CCSD(T)//ωB97X-D3(BJ) run on removal of one fluorine atom from an isolated SnFBr2 molecule to leave SnBr2 (remark: not checked against measurements) finished: dissociation energy at 0 K = 2.97 eV
LAK + Landauer transport run on a fault with a vector of about [0.66 -0.34 0.19], which began as the Al-rich antiphase boundary on (1 1 1) with displacement vector 1/2[1 -1 1] in CsCl-type RhAl (remark: the same calculation in r2SCAN missed its lab check on pure metals' clean boundaries; it slid to another displacement vector as it relaxed; may not be converged) finished: RA = 2.74 fΩ m², average electron reflection coefficient = 52.7 %, Landauer G/A = 0.1926 ×10¹⁵ S/m²
r²SCAN on HSE06 geometries run on alpha-quartz SiO2 (space group P3221), pair made of the H interstitial and an Al-on-Si substitution, charge -1, spin 1/2, about C1 symmetry, nucleus: Si with 4 O at 1.57 to 1.63 Å, 3.52 Å from the atom with the most spin (remark: this charge is never the stable one; the isotropic part lacks core polarization) finished: ²⁹Si a_iso = -7.07 MHz, anisotropic ²⁹Si hyperfine constant b (A∥ = a + 2b) = -0.81 MHz
r2SCAN meta-GGA run on O vacancy with added H near the amorphous HfO2/amorphous InGaZn4O7 interface, 2.7 Å into the amorphous InGaZn4O7 from interface 1 (remark: one site in one model; shallow levels aren't counted; the passivant doesn't stay bonded at the defect; includes a wider rearrangement of the stack) finished: charge state stable throughout the band gap of amorphous InGaZn4O7 = 3 e
r²SCAN+rVV10//rev-vdW-DF2 run on reaction Co(iPr-dad)2* → Co(CH3CH(CH3)NCHCNCH(CH3)CH3)(iPr-dad)* + H* on Co/Si-terminated CoSi(100), iPr-dad: 1,4-diisopropyl-1,4-diazabutadiene (remark: the same calculation in rev-vdW-DF2 missed its lab check; the energy of spin polarization is rev-vdW-DF2's; the slab's lower magnetic state isn't used) finished: transition-state energy relative to the gas-phase reactant = -1.13 eV
LAK on r²SCAN geometries run on amorphous In-Ga-Zn oxide (In:Ga:Zn = 1:1:4), O atom (bonded to 3 Zn; 3.36 Å from the defect) at an O vacancy (charge 0; the missing O was bonded to 1 In and 3 Zn; nearest metals Zn at 1.5 Å, Zn at 1.7 Å, In at 1.9 Å, Zn at 2.5 Å and Zn at 3.6 Å) (remark: such values missed their lab check; a learned potential made the glass) finished: ¹⁷O quadrupole coupling C_Q (eQV_zz/h) = 3.61 MHz
PBEsol ΔSCF on r²SCAN+rVV10 geometries run on (2×1)-reconstructed Si(100) surface with one Si–OH and one Si–H per dimer, all Si–OH on the same side of the row, Mg atom (bonded to 10 C, and to O of the surface) of intact adsorbed MgCp2, coverage 0.85 per nm² (remark: its lab check passed, but had no case like this; its calibration, in a metal, may not carry over) finished: binding energy Eb of the magnesium 2p3/2 level with respect to the vacuum level of the surface without adsorbates (calibrated to one measured line) = 55.16 eV
PBE0-D3(BJ)/SMD//B3LYP-D4 run on transformation of H3PO4 plus Si(OH)2(OSiH3)2 into H2O plus Si(OH)(OSiH3)2(OP(O)(OH)2) under aqueous conditions, undissociated molecules at 1 mol/L in pure water, no explicit solvent (remark: checked against only a few measurements) finished: ΔG_rxn at 25 °C = 3.3 kJ/mol
HSE06 on r²SCAN geometries run on amorphous 1:3:6 indium-gallium-zinc oxide, O atom (neighbours Ga at 1.84 Å (which has 4 O), Zn at 1.88 Å (3 O), Zn at 1.97 Å (5 O); 2.45 Å from the defect) at interstitial H (charge 0; as H on metal; nearest metals Zn at 1.7 Å, Zn at 1.7 Å, Ga at 2.8 Å, Zn at 2.8 Å and Zn at 3.1 Å) (remark: a learned potential made the glass; the structure isn't a minimum in HSE06; this form is never the stable one in HSE06) finished: s-orbital spin population in the atom's PAW sphere = 0.004 electrons, p-electron spin moment of the atom within its PAW sphere = 0.115 electrons
HSE06 hybrid DFT run on InGaZnO4 (space group P2/m), pair made of the F interstitial and an Al-on-Ga substitution, Ga and Zn ordered in rows, charge 0, spin 1/2, about C1 symmetry, nucleus: Ga with 4 O at 1.83 to 1.87 Å, 1.83 Å from the atom with the most spin (remark: the isotropic part lacks core polarization) finished: ⁶⁹Ga isotropic hyperfine coupling = -86.5 MHz, Ga-69 dipolar hyperfine constant A_dip (A∥ = A_iso + 2A_dip) = -1.20 MHz
LAK on r²SCAN geometries run on Bi-doped Si3Ge (P-4m2, 2.08% of Ge sites substituted, 2.5×10²⁰ cm⁻³), ordered alloy, periodic array of neutral dopants, at the undoped r2SCAN lattice, no spin-orbit coupling (remark: not checked against measurements) finished: zone-folding-corrected Fermi velocity ratio vF(doped)/vF(undoped band) = 1.01, band-unfolding weight on the Fermi surface = 81 %, projection of the band onto Bi atoms at the Fermi surface = 7.2 %, projected weight of the undoped band on the atom to be replaced, at the Fermi surface = 0.9 %
B2GP-PLYP-D3(BJ)//ωB97X-D3(BJ) run on gas-phase dissociative electron attachment e⁻ + InMe2(iBu) → InMe2⁻ + iBu (remark: not checked against measurements) finished: thermochemical threshold Eth(0 K) = 1.32 eV